At the HSE level, orthorhombic Sr2Be3Al2O8 (space group Pmn21) shows a calculated band gap of 5.73 eV.

At the r²SCAN level, orthorhombic SrCu3Al2 (space group Cmmm) shows a calculated band gap of 0.00 eV.

At the HSE level, Ba4IrO6 (space group R-3c) shows a calculated band gap of 1.53 eV.

According to HSEsol, AuInSe2 (space group I-42m) has a calculated band gap of 2.45 eV.

At the r²SCAN level, monoclinic PbMg2O4 (space group P21/c) shows a calculated band gap of 1.53 eV.

According to r²SCAN+rVV10, Ce4Ni3N7 (space group Immm) has a calculated band gap of 0.00 eV.

At the r²SCAN level, orthorhombic uranium boron carbide (UBC) (space group P212121) shows a calculated band gap of 0.00 eV.

According to HSE, Th2SnO5 (space group P4/nmm) has a calculated band gap of 2.78 eV.

At the HSE06+D3 level, orthorhombic AuGaS2 (space group Ibam) shows a calculated band gap of 1.32 eV.

According to GW (G₀W₀@r²SCAN), chalcopyrite lithium gallium ditelluride (start: r²SCAN) has a calculated band gap of 2.95 eV. Experimentally, it has a band gap of 2.31 eV (chalcopyrite).

At the r²SCAN level, tetragonal YCuH4 (space group P4/nbm) shows a calculated band gap of 0.58 eV.

According to r²SCAN, tetragonal elemental sodium (Na) (space group P42/mnm) has a calculated band gap of 0.00 eV. Experiment gives Na (phase not stated) a band gap of 0 eV (a metal, no gap).

According to HSE, trigonal La8(CN2)3N6 (space group P-31m) has a calculated band gap of 3.03 eV.

According to r²SCANh, monoclinic CuGa15As15At (space group Cm) has a calculated band gap of 0.93 eV.

At the r²SCAN level, BaNd2Ir2H12Te (space group C2/m) (remark: 4f levels left out) shows a calculated band gap of 1.60 eV.

According to HSE, monoclinic Sr2BiSbO6 (space group P21/c) has a calculated band gap of 3.19 eV.

At the HSE level, CuAl5TeS7 (space group P-3m1) shows a calculated band gap of 2.42 eV.

According to HSE, cubic Bi3In2Ga3O12 (space group Ia-3d) has a calculated band gap of 4.41 eV.

At the r²SCAN level, tetragonal ordered Ba4AgAsSe1.5S0.5 (space group P-4m2) shows a calculated band gap of 1.01 eV.

According to DD-r²SCANH with spin-orbit coupling, monoclinic LaCuS2 (space group P21/c) has a calculated band gap of 2.28 eV.

At the HSE level, tetragonal NaSiBO4 (space group I-4) shows a calculated band gap of 7.84 eV.

According to HSE, orthorhombic KNbTeO6 (space group Ima2) has a calculated band gap of 4.15 eV.

At the r²SCAN level, monoclinic HfSnN2 (space group P21/m) shows a calculated band gap of 1.64 eV.

According to HSE, orthorhombic Zn4PS2Br (space group Pmn21) has a calculated band gap of 2.75 eV.